Fe5Co2PtNi2 in P4mm, Au substituting for Fe (next to 4 Co, 4 Fe and 4 Ni), 20% Au; DFT (PBEsol); density of states within about 0.4 eV of the Fermi level 0.941 states/eV per atom; spin polarisation near the Fermi level -52.66 %; net spin moment of the cell 15.72 μB; largest spin moment on one atom 2.772 μB
Ti4HgPbC2 in P-6m2; optB88-vdW; density of states within about 0.4 eV of the Fermi level 0.504 states/eV per atom
FeNiB2 in P21/m, (010) surface, 9.0 Å film; DFT (PBE) (remark: doubtful); density of states within about 0.2 eV of the Fermi level 0.476 states/eV per atom
ZrWN₂ (112̄0) in P6̄m2, no. 187, 5.5 Å thin film; r2SCAN meta-GGA; density of states within about 0.2 eV of the Fermi level 0.199 states/eV per atom
body-centered cubic Ni; WC (remark: doubtful); density of states within about 0.4 eV of the Fermi level 1.701 states/eV per atom; spin polarisation near the Fermi level -60.80 %
Si2CGe in P3m1, (11-20) surface, 5.2 Å film; DFT (PBEsol); density of states within about 0.2 eV of the Fermi level 0.514 states/eV per atom
CoPtAl₂ in P4/mmm, no. 123; DFT-LDA; calculated band gap 0.00 eV
Ga2AlPAs2 in P3m1; DFT (PBE) (remark: doubtful); static permittivity 14.2